Task: estimate the transition-state theory on RPBE//r²SCAN+rVV10 result for the etch step (*Ge)SiH(OH)2 + HF(g) → *GeH + SiHF(OH)2(g) (HF breaking the last Si-Ge back bond) on H-terminated Ge(111) (one H per surface Ge atom) (computational cell spanning 1.25 nm² in the surface plane) (remark: r2SCAN+rVV10 missed its lab check on barriers).
Answer: base-10 logarithm of the reaction rate in s⁻¹ per unoccupied site, starting from the gaseous reactant at 1 Torr and 25 °C -16.2, base-10 logarithm of the reaction rate in s⁻¹ per unoccupied site, starting from the gaseous reactant at 1 Torr and 250 °C -8.1, base-10 logarithm of the reaction rate in s⁻¹ per unoccupied site, starting from the gaseous reactant at 1 Torr and 600 °C -3.8 and base-10 logarithm of the first-order rate constant in s⁻¹ for reaction of the adsorbed reactant at 25 °C -8.6

Q: What does r²SCAN give for bulk InSb (F-43m) in which 6.25% of the antimony sites are occupied by selenium (impurity density 9.0×10²⁰ cm⁻³) (regular array of uncharged dopant atoms, r2SCAN+rVV10-optimized cell of the undoped host, spin-orbit effects omitted) (remark: the same calculation in HSE06 missed its lab check)?
A: The computed carrier-induced bandgap shift at matched electron density (undoped host, uniform neutralising background) is -0.004 eV.

Task: estimate the HSE06 at r²SCAN's lattice result for hafnium incorporated on the zirconium sublattice paired with silicon incorporated on the zirconium sublattice in monoclinic ZrO2 in P2_1/c (charge 0, C1 symmetry, local vibrational mode: the highest of 3, mainly a stretch of O-Si) (remark: its lab check passed, but had no case like this; the structure may be metastable in r2SCAN).
Answer: harmonic wavenumber ν̃ 919 cm⁻¹

Task: estimate the B3LYP-D4/C-PCM result for the first intermediate formed when F⁻ cleaves the Si-Si bond of Si(SiH3)F2-SiH3 (a cluster model of silicon) in aqueous solution (6 further explicit waters, etchant at 1 mol/L, associative path; at this point: adduct).
Answer: Si-Si bond distance (bond to the leaving group) 2.411 angstrom, internuclear separation R(Si–O) of the new bond 1.959 angstrom and angle between the newly formed bond and the leaving-group bond 87 degrees

Task: estimate the r²SCAN on r²SCAN+rVV10 geometries result for a surface Cl atom (bonded to Mg of the adsorbate; 0.5 Å above the adsorbate-free surface's top heavy atom) beside reacted MgCp2 (turned into C10H10ClMg (with Cl from the slab, on Cl and Si)) on (2×1)-reconstructed Si0.5Ge0.5(100) with each dimer atom capped by a single Cl (adsorbate coverage of 0.82 per nm²) (remark: one random arrangement of the alloy; other products may be lower).
Answer: Cl Bader charge (ground state) -0.80 e and Bader charge on core-ionised Cl, counting the hole's positive charge -0.03 e

Task: estimate the r²SCAN on HSE06 geometries result for phosphorus on the gallium site in 3C-GaP (charge -1, spin 1/2, about C3v symmetry, nucleus: Ga with 4 P at 2.32 to 2.38 Å, 4.66 Å from the atom with the most spin, mean of 3 alike) (remark: the isotropic part lacks core polarization; in a test radical the isotropic part was over 25% off the all-electron value).
Answer: Fermi contact term for ⁶⁹Ga -5.06 MHz and Ga-69 dipolar hyperfine constant A_dip (A∥ = A_iso + 2A_dip) 0.38 MHz

Task: estimate the HSE06 ΔSCF result for a Zn atom (bonded to 4 O at 1.88 to 2.02 Å; 1.5 Å from the defect's centre; 2.3 Å into the amorphous In3GaZn2O8 from the interface) at an In vacancy with added H (charge -2; 2.3 Å into the amorphous In3GaZn2O8 from the interface) in a stack of amorphous Al2O3 film on amorphous In3GaZn2O8 (remark: atoms' shifts narrowly missed their lab check; one small model of the interface; includes a wider rearrangement of the stack; atoms move off their sites).
Answer: Zn 2p core-level shift relative to the same atom in the defect-free structure -0.61 eV

Task: estimate the GGA-PBEsol result for a cluster of 5 zinc atoms on hydroxylated monoclinic HfO2(-111) with terminal and bridging OH densities of 2.3 and 2.3 per nm² (lowest-energy isomer identified, without surface reaction) (remark: the same calculation in r2SCAN+rVV10 missed its lab check).
Answer: binding energy per atom relative to isolated adatoms (positive = bound) 0.31 eV, adatom detachment energy (one atom, final state an isolated adatom) 0.49 eV, per-atom energy with the bulk metal as zero 0.95 eV, average energy per atom needed to remove all atoms of the cluster from the surface to vacuum as free atoms 0.63 eV and energy cost of dividing into two surface-bound clusters with 3 and 2 atoms 1.09 eV

Q: What does rev-vdW-DF2 give for gaseous Lu(C12H22NO2)3 (C12H22NO2 has SMILES CCC(C=C([O-])C(C)(C)C)=NCCOC) (from the crystal with space group P21/c, 4 formula units per primitive cell, hypothetical packing copied from the Er analogue)?
A: The electric dipole moment is 3.78 D, the average Lu–O bond length is 2.237 angstrom and the average Lu–N bond length is 2.427 angstrom.

Task: estimate the r²SCAN result for cleavage on the (100) plane of BeTe in F-43m (cut between atomic planes 1.42 Å apart, with Be outermost on one side and Te on the other) (remark: may depend on the slab's thickness).
Answer: largest magnetic moment on any atom after complete rigid separation 0.26 Bohr magnetons

Task: estimate the BEEF-vdW on rev-vdW-DF2 geometries result for an ordered monolayer of the carboxylic acid C7HF5O2 (R-COOH → RCOO* + H*, R = pentafluorophenyl, H* on a surface anion) on clean wz-ZnO(10-10) surface (remark: not checked against measurements; a small difference, which magnifies errors).
Answer: energy change per molecule added on taking the packing density from 2.39 to 2.98 per nm² (negative if energy is released) -2.9 eV and energy change per molecule added on taking the packing density from 2.98 to 3.98 per nm² (negative if energy is released) -1.8 eV

Q: What does r²SCAN give for chromium incorporated on the magnesium sublattice in ordered Mg0.125Zn0.875Se in F-43m (ordered alloy)?
A: The number of unpaired spins in charge state +2 is 2, the number of unpaired spins in charge state +1 is 3, the number of unpaired spins in charge state 0 is 4, the number of unpaired spins in charge state -1 is 5, the on-site magnetic moment of Cr in the +2 charge state, integrated over the PAW sphere is 2.40 Bohr magnetons and the on-site magnetic moment of Cr in the +1 charge state, integrated over the PAW sphere is 2.91 Bohr magnetons.

Q: What does HSE give for fluorine incorporated in place of oxygen in an amorphous Ga-Zn-O network (Ga-to-Zn ratio of 5 to 1) (at an O position whose bonds measured 1.81 and 1.92 Å to Ga and 2.02 Å to Zn before the defect was introduced) (remark: a learned potential made the glass; not checked against measurements; one site in one model)?
A: The Fermi level, counted upwards from the conduction band minimum, at which the ion takes two electrons and parts into a neutral O vacancy and a distant ion (charge +1) is 0.10 eV.

Task: estimate the DD-r²SCAN result for phosphorus incorporated on the nitrogen sublattice paired with the fluorine interstitial in wurtzite GaN in P6_3mc (net magnetization 1 μB (q = 0), 0 μB (q = -1)) (remark: one charge is never the lowest (negative U); such barriers missed their lab check, and real ones can be far lower).
Answer: classical barrier for electron capture at charge state 0 (configuration-coordinate diagram) 0.32 eV, Marcus electron-capture barrier, q = 0 0.63 eV and Marcus hole-capture barrier, q = -1 0.08 eV

Q: What does HSE06 on r²SCAN geometries give for an In atom (bonded to 6 O; 3.72 Å from the defect) at interstitial H (charge -1; as a hydroxyl; nearest metals Zn at 2.5 Å, Zn at 2.6 Å, Zn at 2.6 Å, Ga at 2.7 Å and In at 2.7 Å) in amorphous mixed oxide of indium, gallium and zinc in the atomic proportions 2:1:3 (remark: such values missed their lab check, which had only other elements; a learned potential made the glass; it may ionize in a larger cell; metals trap two of the electrons, and in HSE06 such forms are almost never as stable as charge +1)?
A: The ¹¹⁵In C_Q is -221 MHz.

Task: estimate the r²SCAN-D4/SMD//B3LYP-D4 result for the aqueous cleavage of the Si-Si bond of SiF3-SiH2OH (a cluster model of silicon) by F⁻ (3 further explicit waters, etchant at 1 mol/L, associative path) (remark: this method missed its lab check; the change with temperature is unreliable).
Answer: common logarithm of the transition-state theory (TST) rate per bond per second in 1 molar etchant at 80 °C -0.3

Q: What does LAK on r²SCAN geometries give for an O atom (bonded to 3 Ga and 1 Zn at 1.92 to 2.10 Å) in a-Ga-Zn-O (cation ratio Ga:Zn = 1:1) (defect-free, melt-quenched sample 3) (remark: such values missed their lab check; a learned potential made the glass)?
A: The C_Q(¹⁷O) is -2.95 MHz.

Task: estimate the rev-vdW-DF2 result for COOH coadsorbed with acac on Rh(111) (acac preadsorbed at 1.3 nm⁻²) (1.57 nm² cell, acac: acetylacetonate).
Answer: net Bader charge of the adsorbate -0.24 e, ΔΦ (after minus before adsorption) 0.11 eV and highest adsorbate normal-mode frequency (harmonic approximation) 3130 cm⁻¹

Q: What does r²SCAN+rVV10 give for one Br atom on free-standing monolayer 1H-MoS2 with O in place of one S of the upper face (at the transition state for passing through) (remark: bonds of the sheet break open; new bonds form within the sheet)?
A: The computed Eg at Γ (81-atom periodic sheet) is 0.26 eV.

Q: What does RPBE on rescaled r²SCAN geometries give for a free-standing 3.06 nm thick (11-20) film of WC in P-6m2 (21 atomic layers) (remark: not checked against measurements)?
A: The excess energy with respect to bulk at 0 K is 0.152 eV/atom and the (E − E_bulk)/A at 0 K (A the nominal surface area) is 3.51 J/m^2.

Task: estimate the r²SCAN on r²SCAN+rVV10 geometries result for a Cl atom (in Cl3Hf; bonded to Hf, and to W of the surface) of reacted HfCl4 (split into Cl3Hf (on O and W) and Cl (on W)) on O-covered W(110) (0.50 ML, threefold sites, 2×1) (adsorbate coverage of 0.88 per nm²) (remark: other products may be lower).
Answer: Cl Bader charge (ground state) -0.61 e, Bader charge on core-ionised Cl, counting the hole's positive charge -0.02 e and extra electrons in the adsorbate's Bader volumes with the core hole relative to the ground state (overestimate of charge transfer) 0.50

Task: estimate the r²SCAN-D4//ωB97X-D3(BJ) result for gas-phase SiH2Cl2 activation by IrH(PF3)3 through oxidative addition to yield IrH(SiH2Cl)Cl(PF3)3 (remark: the same calculation in ωB97M-V missed its lab check on transition metals' reaction enthalpies; the path may end in a higher isomer of the product).
Answer: ΔH of reaction at 298 K -71.8 kJ/mol

Task: estimate the r²SCAN result for the carbon interstitial in TaB2 in P6/mmm (competing low-energy geometry, C–B coordination number 2, d(C–nearest ideal B site) = 1.03 Å) (remark: the real crystal is probably full of vacancies, unlike this ideal one).
Answer: C LVM energy (lowest of 3 modes, fixed host) 93 meV, energy quantum of the second-highest of the three localised carbon vibrations with the host held fixed 101 meV and highest of the three localised-mode energies of carbon (frozen host) 118 meV

Task: estimate the transition-state theory on r²SCAN+rVV10 result for the reaction Si-O + NH3 → Si-NH2 + H-O of one molecule with one Si-O bond in densified amorphous SiO2 (at one 1.62 Å bond picked as typical, with the attacked Si bonded to 4 O, and the leaving O to 2 Si at an angle of 137° to the bond) (remark: not checked against measurements; the glass is a bond-switching model; other bonds change too; the attacked bond doesn't fully break; no tunnelling or back reaction).
Answer: decadic logarithm of the rate in s⁻¹, normalised per bond, with the dissolved molecules in equilibrium with 1 bar of gas at 400 °C -12.7 and decadic logarithm of the rate in s⁻¹, normalised per bond, with the dissolved molecules in equilibrium with 1 bar of gas at 900 °C -5.2